DFT results

## gadolinium-doped wurtzite Al0.75Sc0.25N (2.08% of cation sites), 0 GPa, Al35Sc12GdN48 quasirandom supercell, single configuration
HSE06 results
remark: this method missed its lab check; 4f levels left out
theoretical band gap (counting any defect levels): 4.8 eV

## bare Ru(0001), reaction [C5H5N]* + Ru(PhEt)(Et-chd) → [C5H5N]Ru(PhEt)* + Et-chd (Ru(PhEt)(Et-chd) = (1-ethyl-1,4-cyclohexadiene)(ethylbenzene)ruthenium) at a full inhibitor layer of pyridine (bound by pyridine → pyridine*; 2.5 per nm²), less one molecule per cell,, 1.57 nm² cell, gas at 10 Pa
transition-state theory on r2SCAN+rVV10 results
remark: not checked against measurements; a spectator ligand has slipped on or left its metal; from a constrained structure, not a true saddle; with estimated vibrations
log10 of the net rate per site in s⁻¹ at 150 °C, ignoring competing reactions: -16.3
log10 of the net rate per site in s⁻¹ at 250 °C, ignoring competing reactions: -10.7
log10 of the net rate per site in s⁻¹ at 350 °C, ignoring competing reactions: -7.8

## InGaZnO4 (amorphous, quench rate = 3 K/ps), Zn atom (bonded to 4 O; 2.86 Å from the defect) at an O vacancy holding one H (charge +1; as H on metal; the missing O was bonded to 3 In; nearest metals In at 2.1 Å, In at 2.1 Å, In at 2.2 Å, Zn at 2.9 Å and Ga at 3.4 Å)
HSE06 on r2SCAN geometries results
remark: such values missed their lab check; a learned potential made the glass
C_Q (e²qQ/h) of ⁶⁷Zn: 21.6 MHz

## uncovered MgO (100) crystal face, etch step CH3Cl(g) → CH3 (on 1 O) + Cl (on 1 Mg) (CH3Cl breaking its C-Cl bond), simulation box with 1.41 nm² in-plane area
HSE06-D3(BJ)//r2SCAN+rVV10 results
theoretical pre-reaction bandgap of the thin slab with surface states: 4.87 eV
slab HOMO energy vs. vacuum before the reaction step: -6.11 eV
E_LUMO − E_vac of the slab before reaction: -1.24 eV
theoretical E_g of the thin slab at the TS, surface states included: 3.13 eV
theoretical energy gap E_g of the thin slab with its surface states after reaction, before product desorption: 4.24 eV

## the gas-phase ion-pair formation e⁻ + WO2H2 → W(O)H2⁺ + O⁻ + e⁻
CCSD(T)//ωB97X-D3(BJ) results
remark: not checked against measurements; some of this molecule's thresholds have a large triples correction
thermodynamic threshold energy at 0 K: 14.44 eV

## aqueous conversion of [Sn(C2O4)(H2O)2] (seesaw, singlet, ligand bound by 2 carboxyl O) to [Sn(C2O4)(H2O)3] (square pyramidal, singlet, ligand bound by 2 carboxyl O), balanced by liquid water; ligand, in any protonation state: oxalate
ωB97M-V/SMD//B3LYP-D4 with 12 explicit outer waters and a learned potential's vibrations results
remark: not checked against measurements; unsure by about 10 kJ/mol
ΔG° at 25 °C: 12.0 kJ/mol

## Zn(C2H5)(hfac) adsorbed on Rh(111), hfac: hexafluoroacetylacetonate
detailed balance with unit sticking on r2SCAN+rVV10//rev-vdW-DF2 results
remark: the same calculation in rev-vdW-DF2 missed its lab check on binding energies; the slab's lower magnetic state isn't used
log10 k_des(200 °C) in s⁻¹: -16.3
log10 k_des(300 °C) in s⁻¹: -10.1
log10 k_des(400 °C) in s⁻¹: -5.7

## C (No. 227), As_C, most favourable atomic arrangement for each defect charge
r²SCAN results
relaxation volume in charge state +1 with the Fermi level at the valence band maximum: 11.1 Å³
trace of the relaxation volume tensor for q = +1, E_F at the CBM: 12.0 Å³
slope of defect formation energy vs. (001) biaxial tensile strain, charge state +1, Fermi level at VBM: -559 meV/%
strain sensitivity of the charged-state formation energy at the VBM, q = +1, uniaxial tensile stress along [110], signed per unit tensile strain: -276 meV/%